DFT results

gaseous Nb(iPr)F4⁻, doublet, anion of: tetrafluoro(isopropyl)niobium
functional: ωB97X-D3(BJ)
minimum F atomic spin population (Hirshfeld): 0.01
highest fluorine atomic spin population (Hirshfeld): 0.06